monoclinic Sb16TeSe5 (P2/m, No. 10) by r2SCAN+rVV10 => energy of mixing from Sb8Te3 and Sb8Se3 in the R-3m structure 7.248 meV/atom